crystal; system; theory; remark; result
amorphous HfO2 with 6.7 OH/nm²; "reaction O-H* + HfCl4 → O-HfCl3* + HCl at a full inhibitor layer of iodoethane (bound by EtI → C2H5* + I*; 1.7 per nm²), 1.19 nm² cell"; r2SCAN+rVV10; one patch of a glass that a learned potential made; "q_Bader of the reacting O atom at the transition state -1.31 e; q_Bader of the reacting H atom at the transition state 0.42 e; q_Bader of the reacting Hf atom at the transition state 2.47 e; q_Bader of the reacting Cl atom at the transition state -0.45 e"
amorphous Al2O3 with 7.2 OH/nm²; "reaction O-H* + Mo(NtBu)2(NMe2)2 → O-Mo(NtBu)2(NMe2)* + HNMe2 (Mo(NtBu)2(NMe2)2 = bis(tert-butylimido)bis(dimethylamido)molybdenum) at a full inhibitor layer of acetylacetone (enol) (bound by Hacac + OH* → C5H7O2* + H2O; 3.6 per nm²), less one molecule per cell,, 1.11 nm² cell"; r2SCAN+rVV10; "one patch of a glass that a learned potential made; the slab has a lower form"; "q_Bader of the reacting O atom at the transition state -1.46 e; q_Bader of the reacting H atom at the transition state 0.53 e; q_Bader of the reacting Mo atom at the transition state 2.31 e; q_Bader of the reacting N atom at the transition state -1.20 e"
amorphous SiO2 with 4.1 OH per nm²; "reaction O-[C2H6ClSi]* + HfCl4 → O-HfCl3* + [C2H6ClSi]Cl at a full inhibitor layer of dichlorodimethylsilane (bound by SiMe2Cl2 + H* → SiC2H6Cl* + HCl; 2.8 per nm²), less one molecule per cell,, 1.45 nm² cell"; r2SCAN+rVV10; "one patch of a glass that a learned potential made; the slab has a lower form"; "q_Bader of the reacting O atom at the transition state -1.65 e; q_Bader of the reacting Si atom at the transition state 2.94 e; q_Bader of the reacting Hf atom at the transition state 2.45 e; q_Bader of the reacting Cl atom at the transition state -0.68 e"